With transition-state theory on HSE06-D3(BJ)//r²SCAN+rVV10, we obtain for the reaction H* + H* → H2(g) (recombinative desorption) at two neighbouring top atoms (Si-H and Si-H) on H-terminated Si(111) (1.15 nm² surface cell) (remark: r2SCAN+rVV10 missed its lab check on barriers) a log10(k/s⁻¹) at 400 °C of -3.7, a log10(k/s⁻¹) at 600 °C of 0.3, a log10(k/s⁻¹) at 800 °C of 2.9 and a log10(k/s⁻¹) at 1000 °C of 4.7.
Calculations on the reaction BH* → B* + H* (decomposition of an adsorbed fragment; the group's H moves to a surface Ge atom that is two bonds from its site) bridging the two atoms of one dimer (Ge and Ge) on Ge-terminated Si(001)-(2×1), clean apart from the reaction site, with Ge as the top atomic layer (2.36 nm² surface cell) with transition-state theory on RPBE//r²SCAN+rVV10 (remark: r2SCAN+rVV10 missed its lab check on barriers) yield a log10(k/s⁻¹) at 400 °C of 2.2, a log10(k/s⁻¹) at 600 °C of 4.8, a log10(k/s⁻¹) at 800 °C of 6.4 and a log10(k/s⁻¹) at 1000 °C of 7.5.